According to HSE06@PBE, GaAl2As3 (P3m1) has a calculated E_gap of 1.87 eV. At the SevenNet-l3i5 (machine-learned potential) level, Ag6GeSO8 (I4_1/amd) shows a formation energy of -0.74 eV per atom. According to r²SCAN, Sc3GeN (Pm-3m) has a formation energy of -1.31 eV per atom. According to PBEsol, Ta12RhAuSb2 (Pmm2) has a DOS within ~0.4 eV of EF of 0.824 states/eV per atom.